First-principles data

1. La3Pd4 in R-3, (02-21) surface: r²SCAN+rVV10 specific surface energy 1.26 J m-2
2. MgGa₂SnN₄ in Pmn2₁, No. 31, (210) facet: r²SCAN+rVV10 specific surface energy 1.92 J m-2